{"compound": "Al-terminated θ-CuAl2(110) / 4 atomic planes of Mo2N (fcc metal with ordered N in half of its octahedral holes)(001) / Al-terminated θ-CuAl2(110) junction", "system": "bottom/middle/top, surface cell ratio 5:6:5, ε_max = 3.2%, in-plane rotation of close-packed rows between adjacent crystals 16° (lower interface), 16° (upper interface)", "method": "r²SCAN", "remark": "an idealized interface; a lower structure may exist", "interlayer distance between Mo2N and the upper CuAl2 [angstrom]": 2.02, "minimum N-Al distance at the interface between the Mo2N and the upper CuAl2 [angstrom]": 2.03, "minimum N-Cu distance at the interface between the Mo2N and the upper CuAl2 [angstrom]": 2.70, "minimum Mo-Al distance at the interface between the Mo2N and the upper CuAl2 [angstrom]": 2.58, "minimum Mo-Cu distance at the interface between the Mo2N and the upper CuAl2 [angstrom]": 2.65}
{"compound": "fcc Cu(001) / bcc Mo(001) junction", "system": "bottom layer named first, 8:5 surface-cell coincidence, residual strain ≤ 0.8%, close-packed rows at 18° to those of the preceding crystal", "method": "r²SCAN", "remark": "an idealized interface", "vertical distance between the facing atomic planes of Cu below and Mo above [angstrom]": 1.17, "minimum interatomic distance d_min between the lower Cu slab and the upper Mo slab [angstrom]": 2.50}
{"compound": "Cu(111) / Ir(111) heterojunction, both fcc", "system": "listed from the bottom up, coherent, strained by up to 3.8%, close-packed rows parallel", "method": "r²SCAN", "remark": "an idealized interface", "vertical distance between the facing atomic planes of Cu below and Ir above [angstrom]": 2.17, "minimum interatomic distance d_min between the lower Cu slab and the upper Ir slab [angstrom]": 2.64}
{"compound": "TaC(001)/Ir(111) (rock-salt/fcc) heterostructure", "system": "bottom layer named first, 10:15 surface-cell coincidence, residual strain ≤ 1.9%, close-packed rows at 4° to those of the preceding crystal", "method": "r²SCAN", "remark": "an idealized interface", "interlayer spacing (between the lower TaC and the upper Ir) [Å]": 1.93, "minimum interatomic distance d_min(C–Ir) from the lower TaC slab to the upper Ir slab [angstrom]": 2.00, "minimum interatomic distance d_min(Ta–Ir) from the lower TaC slab to the upper Ir slab [angstrom]": 2.66}
{"compound": "fcc Cu(111)/TiN(001)/fcc Cu(111) junction with 2 atomic layers of rock-salt TiN", "system": "bottom-to-top order, 5:3:5 commensurate interface supercell (surface cells per layer), max. strain 2.3%, layer-to-layer twist of close-packed rows 14°, then 14°, top and bottom electrodes aligned", "method": "r²SCAN", "remark": "an idealized interface", "interlayer separation, lower copper to TiN [angstrom]": 2.41, "minimum Cu–N separation across the lower Cu/TiN interface [angstrom]": 2.17, "minimum Cu–Ti separation across the lower Cu/TiN interface [angstrom]": 2.61}
{"compound": "hcp Ru(0001) / Ta-terminated CuAl2-type Ta2Si(110) junction", "system": "bottom layer named first, 13:4 surface-cell coincidence, residual strain ≤ 1.8%, close-packed rows at 15° to those of the preceding crystal", "method": "r²SCAN", "remark": "an idealized interface; a lower structure may exist", "d_int between the lower Ru and the upper Ta2Si [angstrom]": 0.74, "shortest Ru–Si bond across the interface of lower Ru and upper Ta2Si [angstrom]": 2.33, "shortest Ru–Ta bond across the interface of lower Ru and upper Ta2Si [angstrom]": 2.76}
{"compound": "CsCl-type IrAl(110) / 4 atomic planes of bcc Ta(110) / CsCl-type IrAl(110) junction", "system": "bottom/middle/top, surface cell ratio 4:6:4, ε_max = 3.1%, in-plane rotation of close-packed rows between adjacent crystals 16° (lower interface), 16° (upper interface)", "method": "r²SCAN", "remark": "an idealized interface", "interlayer spacing (between the lower IrAl and the Ta) [Å]": 2.35, "shortest distance from Al atoms in the lower IrAl to Ta atoms in the tantalum layer [angstrom]": 2.81, "shortest distance from Ir atoms in the lower IrAl to Ta atoms in the tantalum layer [angstrom]": 2.75}
{"compound": "C11b MoSi2(110)/TiN(111)/C11b MoSi2(110) junction with 7 atomic layers of N-terminated rock-salt TiN", "system": "bottom/middle/top, surface cell ratio 3:7:3, ε_max = 0.8%, in-plane rotation of close-packed rows between adjacent crystals 19° (lower interface), 19° (upper interface)", "method": "r²SCAN", "remark": "an idealized interface", "interfacial separation between TiN and the underlying MoSi2 [angstrom]": 1.66, "smallest silicon-nitrogen distance between the lower MoSi2 and the TiN [angstrom]": 1.82, "smallest silicon-titanium distance between the lower MoSi2 and the TiN [angstrom]": 2.97, "smallest molybdenum-nitrogen distance between the lower MoSi2 and the TiN [angstrom]": 2.11, "smallest molybdenum-titanium distance between the lower MoSi2 and the TiN [angstrom]": 2.80}
{"compound": "C54 TiSi2(001) / 7 atomic planes of N-terminated rock-salt TaN(111) / C54 TiSi2(001) junction", "system": "layers given bottom to top with 3, 7 and 3 surface cells, strained no more than 0.4%, close-packed directions each rotated from the preceding crystal's by 18° then 18°, cell chosen with a < b < c", "method": "r²SCAN", "remark": "an idealized interface", "interlayer distance between TaN and the upper TiSi2 [angstrom]": 1.66, "minimum N-Si distance at the interface between the TaN and the upper TiSi2 [angstrom]": 1.82, "minimum N-Ti distance at the interface between the TaN and the upper TiSi2 [angstrom]": 1.99, "minimum Ta-Si distance at the interface between the TaN and the upper TiSi2 [angstrom]": 2.69, "minimum Ta-Ti distance at the interface between the TaN and the upper TiSi2 [angstrom]": 2.90}
{"compound": "the CsCl-type RuAl(110) / one sheet of h-BN / CsCl-type RuAl(110) junction", "system": "listed from the bottom up, matched at 5:12:5 surface cells, strained by up to 1.4%, each crystal's close-packed rows turned from the last one's by 5° then 5°, taking the sheet's zigzag rows", "method": "r²SCAN+rVV10", "remark": "an idealized interface; a layer is distorted or partly rebuilt", "interlayer spacing (between the h-BN and the upper RuAl) [Å]": 2.82, "shortest B-Al distance (between the h-BN and the upper RuAl) [Å]": 2.60, "shortest B-Ru distance (between the h-BN and the upper RuAl) [Å]": 2.55, "shortest N-Al distance (between the h-BN and the upper RuAl) [Å]": 2.33, "shortest N-Ru distance (between the h-BN and the upper RuAl) [Å]": 2.19}
{"compound": "CsCl-type RuAl(110) / 6 atomic planes of rock-salt TiN(001) / CsCl-type RuAl(110) junction", "system": "bottom/middle/top, surface cell ratio 7:10:7, ε_max = 0.9%, in-plane rotation of close-packed rows between adjacent crystals 9° (lower interface), 9° (upper interface)", "method": "r²SCAN", "remark": "an idealized interface", "interfacial separation between TiN and the underlying RuAl [angstrom]": 2.42, "smallest aluminum-nitrogen distance between the lower RuAl and the TiN [angstrom]": 2.42, "smallest aluminum-titanium distance between the lower RuAl and the TiN [angstrom]": 2.78, "smallest ruthenium-nitrogen distance between the lower RuAl and the TiN [angstrom]": 2.11, "smallest ruthenium-titanium distance between the lower RuAl and the TiN [angstrom]": 2.25}
{"compound": "Rh/Ru/Rh via interface, fcc Rh(111) on both sides, with 4 atomic planes of hcp Ru(0001)", "system": "listed from the bottom up, strained by up to 0.4%, close-packed rows parallel, the two leads twinned", "method": "r²SCAN", "remark": "an idealized interface", "interfacial separation between Ru and the overlying Rh [angstrom]": 2.16, "minimum Ru–Rh distance between the Ru and the top Rh [angstrom]": 2.66}